Calculations on MoHf2As6 (C222) with PET-OMAD-S (machine-learned potential) yield a bulk modulus B of 129 GPa.